Calculations on a Ti atom (bonded to 4 Cl, and to Ni of the surface) of intact adsorbed TiCl4 on clean NiAl(110) slab (at a coverage of 1.08/nm²) with RPBE ΔSCF on r2SCAN+rVV10 geometries (remark: its lab check passed, but had no case like this; its calibration, in a metal, may not carry over; less sure for a transition metal in a compound) yield a core-level Ti 2p3/2 binding energy (from the Fermi level, calibrated to one measured line) of 455.01 eV.
With r2SCAN+rVV10 with HSE06 band edges, we obtain for the As interstitial (As_i) in 2H-WSe2 (μi = μi(pure element) for every species) (remark: a lower state may be missing; not checked against measurements) a formation energy with Fermi level in mid gap of 3.97 eV and a most stable charge with Fermi level in mid gap of -1 e.
With r²SCAN, we obtain for an In atom (bonded to 4 O; 3.42 Å from the defect) at interstitial H (charge -1; as H on metal; nearest metals In at 1.8 Å, Zn at 2.0 Å, Zn at 2.4 Å, Zn at 2.5 Å and In at 3.2 Å) in InGaZnO4 in a low-density amorphous state at 5.24 g/cm³ (remark: not checked against measurements; a learned potential made the glass; usually not the lowest form at this charge; without the cell's charged background, about 0.2 eV higher per unit of positive charge; with the core hole its sign may differ) an initial-state In 1s binding-energy shift (relative to its element's mean in the defect-free film) of -0.18 eV and an initial-state In 1s binding-energy shift (relative to the same atom without the defect) of -0.14 eV.
With ωB97M-V/C-PCM//B3LYP-D4, we obtain for HF attack on a Sn(OH)2F-OSn(OH)3 cluster representing SnO2 with Sn–O bond rupture in aqueous medium (plus 3 explicit H2O, etchant conc. 1 M, route beginning with attachment of the incoming group to the metal) (remark: this method missed its lab check; rough, as its top isn't a saddle; the metal has fewer neighbors than in many solids, so may react far more easily than its film; the metal may hold too few waters; ωB97M-V's barriers on metals are below measured ones; forms with a further bridge, which can be much lower, were left out) a Gibbs energy barrier at 25 °C (largest rise from the reactants or any minimum reached first) of 71.0 kJ/mol and a log10 of the Eyring rate per bond in s⁻¹ (25 °C, 1 mol/L of etchant) of 0.3.
Calculations on the initial uptake of bis(ethylcyclopentadienyl)ruthenium after the inhibitor trimethoxy(propyl)silane (100 Pa; a layer with a one-molecule gap in each cell wherever it stays) on pristine Ru(0001) against a methylated amorphous SiO2 model of SiOCH bearing 2.8 Si-CH3 and 1.4 OH groups per nm² (p_precursor = 10 Pa) with transition-state theory on r2SCAN+rVV10 (no better than guessing on published processes) (remark: this method missed its lab check on sticking probabilities; first steps on ideal surfaces, not a film's selectivity; one patch of a glass that a learned potential made; the slab may have a lower form; this approach missed its lab check on selectivity; uptake on SiOCH may be too high) yield a log10 of the uptake rate on Ru(0001) over that on SiOCH (250 °C) of 18.6 and a log10 of the uptake rate on Ru(0001) over that on SiOCH (350 °C) of 15.6.
Calculations on an O atom (bonded to 4 In; 3.23 Å from the defect) at an O vacancy (charge 0; the missing O was bonded to 3 In; nearest metals In at 1.5 Å, In at 2.0 Å, In at 2.3 Å, In at 3.4 Å and In at 3.6 Å) in amorphous In2O3 with LAK on r2SCAN geometries (remark: such values missed their lab check; a learned potential made the glass; it may ionize in a larger cell) yield a quadrupole coupling C_Q of ¹⁷O of -2.97 MHz.
Calculations on aqueous [WO(C4H4O5)(OH)2] (distorted octahedral, singlet, ligand bound by 1 alcohol O and 2 carboxyl O, protonated at carboxyl O; ligand, in any protonation state: L-malate) with B3LYP-D4/C-PCM with no outer waters yield a bond length from W to the ligand's alcohol O of 1.924 Å, a shortest bond length from W to the ligand's carboxyl O of 2.068 Å, a longest bond length from W to the ligand's carboxyl O of 2.404 Å, a bond length from W to oxo of 1.711 Å and a bond length from W to hydroxide of 1.892 Å.
Calculations on solute nitrogen at the asymmetric (10 -6 -4 1)/(8 -6 -2 -9) interface between two hcp ruthenium grains misoriented by 70° (lowest arrangement found, 3.97 solute atoms per nm²) with GGA-PBEsol (remark: not checked against measurements; the solute changed the boundary's structure; a lower structure may exist) yield a segregation energy from its most stable site in bulk Ru (negative if bound) (mean per solute atom) of -1.97 eV.
With CCSD(T)//ωB97X-D3(BJ), we obtain for the gas-phase insertion GaF3 + SiF2 → Ga(SiF3)F2 a reaction enthalpy at 298 K of -232.0 kJ/mol.
Calculations on an O atom (neighbours Zn at 1.89 Å (which has 3 O), Zn at 1.99 Å (4 O), In at 2.16 Å (4 O), In at 2.28 Å (6 O); 2.69 Å from the defect) at an O vacancy (charge 0; the missing O was bonded to 2 In and 2 Zn; nearest metals Zn at 1.6 Å, In at 1.9 Å, In at 2.2 Å, Zn at 2.4 Å and In at 3.5 Å) in amorphous multicomponent oxide with In, Ga and Zn cations in a mole ratio of 2:1:1 with r²SCAN (remark: not checked against measurements; a learned potential made the glass; with the core hole its sign may differ) yield an initial-state O 1s binding-energy shift (relative to its element's mean in the defect-free film) of 0.76 eV and an initial-state O 1s binding-energy shift (relative to the same atom without the defect) of 0.48 eV.
Calculations on the gas-phase dissociative ionization e⁻ + SeMe(vinyl) → Se(vinyl) + CH3⁺ + 2 e⁻ with r2SCAN-D4//ωB97X-D3(BJ) (remark: not checked against measurements) yield a thermochemical threshold energy at 0 K of 12.55 eV.
With HSE06 on r2SCAN+rVV10 geometries, we obtain for antipolar orthorhombic Pbca Hf0.5Zr0.5O2 with a barium cation fraction of 3.12% and a compensating oxygen-vacancy concentration of 1.56% of O sites (relaxed lattice parameters and positions (zero stress), one Zr16Hf15BaO63 SQS, no configurational averaging) (remark: not checked against measurements) a calculated band gap (counting any defect levels) of 5.56 eV.
With RPBE//rev-vdW-DF2, we obtain for the reaction MoH2Cp2* → MoH2(cyclo[CCHCHCHCH])(Cp)* + H* on Mo(110) precovered with 11.4 H per nm² (1.75 nm² cell) (remark: the barrier may be far too high, as the path may not begin at the reactant's lowest pose; the clean surface's value is doubtful) an energy of the transition state less that on the clean surface, both relative to the gas of 1.13 eV.
Calculations on SiHI3 on Si-terminated RhSi(011) in the MnP structure, indexed with b < a < c with RPBE//rev-vdW-DF2 (remark: the same calculation in rev-vdW-DF2 missed its lab check; some starts fell apart, so it may be short-lived) yield an adsorption energy (negative if bound) of 0.45 eV and a formation energy (against HI(g), SiH4(g) and H2(g)) of -1.36 eV.
With PBEsol at r2SCAN's lattice, we obtain for a complex of S at a substitutional site and Sb at a substitutional site (S_Si–Sb_Si) in diamond cubic Si (charge 0, C3v symmetry, atom: the defect's S, with 3 Si as neighbours) a single-atom (Einstein) wavenumber (stiffest axis, with all other atoms held, 64-site cell) of 256 cm-1.
With HISS, we obtain for Hg on Zr's site in monoclinic ZrO2 in P21/c (net spin 1 μB at charge -1 and 0 μB at charge -2) (remark: one charge is never the lowest (negative U); such values missed their lab check) a relaxation energy (charge -1, from the geometry of charge -2) of 1.00 eV, a Huang Rhys factor (charge -1, from the geometry of charge -2) of 26, an effective phonon energy (charge -1, along the -1/-2 configuration coordinate) of 32 meV, a relaxation energy (charge -2, from the geometry of charge -1) of 1.17 eV, a Huang Rhys factor (charge -2, from the geometry of charge -1) of 29 and an effective phonon energy (charge -2, along the -1/-2 configuration coordinate) of 35 meV.
With BEEF-vdW on rev-vdW-DF2 geometries, we obtain for an ordered monolayer of the alkyne C20H38 (R-C≡CH → RCC* + ½ H2, R = octadecyl) on W(110) (clean surface) (4.72 molecules/nm², 1 per cell) (remark: this kind of calculation missed its lab check; such changes were mostly too negative) a change in work function on coating of -1.04 eV.
With RPBE//rev-vdW-DF2, we obtain for SiH3SiH2 adsorbed on the Si-terminated (111) face of C54-type TiSi2 after preadsorption of 10.3 Cl atoms per nm² (surface cell area 1.36 nm²) (remark: the same calculation in rev-vdW-DF2 missed its lab check on clean surfaces; the surface itself rearranges; the layer rearranges into a higher form than its reference, and a lower one may exist; the layer has a lower arrangement that the search missed; may include a further rebuilding of the surface) a formation energy (against SiH4(g) and H2(g)) of 0.88 eV and a change in adsorption energy from the clean surface (positive if weaker) of 0.75 eV.
Calculations on a single gas-phase pair of neutral C and Tl atoms (lowest-lying state found, unrestricted orbitals) with scalar-relativistic r2SCAN yield an expectation value of S² (0.5 Å apart) of 0.75, an expectation value of S² (0.6 Å apart) of 0.76, an expectation value of S² (0.7 Å apart) of 0.76, an expectation value of S² (0.8 Å apart) of 0.75, an expectation value of S² (0.9 Å apart) of 0.75 and an expectation value of S² (1 Å apart) of 0.75.
With harmonic transition-state theory on optB88-vdW//rev-vdW-DF2, we obtain for the dissociation of Ta(CH3O)2(NH)* into Ta(CH3O)2N* and H* on N-terminated ε-TaN(10-11) (remark: the same calculation in rev-vdW-DF2 missed its lab check on barriers) a log10 of the forward rate constant in s⁻¹ (200 °C) of 3.3, a log10 of the forward rate constant in s⁻¹ (300 °C) of 5.0, a log10 of the forward rate constant in s⁻¹ (400 °C) of 6.2 and a log10 of the backward rate constant in s⁻¹ (300 °C, per site at unit coverages) of -2.0.
Calculations on the gas-phase dissociative electron attachment e⁻ + ZnCl(OtBu) → ZnCl + OtBu⁻ with r2SCAN-D4//ωB97X-D3(BJ) (remark: not checked against measurements) yield a thermochemical threshold energy at 0 K of 1.77 eV.
Calculations on the initial uptake of MoO2Cl2 after the inhibitor (dimethylamino)trimethylsilane (100 Pa; a layer with a one-molecule gap in each cell wherever it stays) on bare Mo(110) versus amorphous TiO2 with 4.1 OH per nm² (precursor at 10 Pa) with transition-state theory on rev-vdW-DF2//r2SCAN+rVV10 (no better than guessing on published processes) (remark: this method missed its lab check on sticking probabilities; first steps on ideal surfaces, not a film's selectivity; one patch of a glass that a learned potential made; this approach missed its lab check on selectivity; uptake on Mo(110) may be too high; uptake on TiO2 may be too low) yield a log10 of the uptake rate on Mo(110) over that on TiO2 (250 °C) of 5.7, a log10 of the uptake rate on Mo(110) over that on TiO2 (400 °C) of 5.7 and a log10 of the uptake rate on Mo(110) over that on TiO2 (550 °C) of 5.6.
With r²SCAN, we obtain for an O atom (bonded to 1 In and 3 Zn; 3.33 Å from the defect) at an O vacancy holding one H (charge -1; as H on metal; the missing O was bonded to 1 In, 1 Ga and 1 Zn; nearest metals Ga at 1.6 Å, In at 2.2 Å, Zn at 2.9 Å, In at 3.3 Å and In at 3.5 Å) in amorphous multicomponent oxide with In, Ga and Zn cations in a mole ratio of 5:1:6 (remark: not checked against measurements; a learned potential made the glass; it may ionize in a larger cell; metals trap two of the electrons, and in HSE06 such forms are almost never as stable as charge +1; without the cell's charged background, about 0.2 eV higher per unit of positive charge; with the core hole its sign may differ) an initial-state O 1s binding-energy shift (relative to its element's mean in the defect-free film) of -0.10 eV and an initial-state O 1s binding-energy shift (relative to the same atom without the defect) of -0.18 eV.
With RPBE//rev-vdW-DF2, we obtain for CH3C* dissociation to CH2C* + H* at the (111) surface of copper (remark: not checked against measurements) a reaction energy (each species adsorbed separately) of 0.43 eV.